Computed values

tetragonal CdZnTe₂(100) [zincblende (110)] with a tetragonal BST50(100) [perovskite (110)] overlayer
functional: r2SCAN+rVV10
work of separation: 0.642 J/m²
shortest distance across: 1.95 Å
interface dipole: -0.956 eV

P21/m HfTe3(001) on I4/mmm Ba2SnO4(001)
functional: r2SCAN+rVV10
remark: this method failed a lab check: work of separation
work of separation: 0.390 J/m²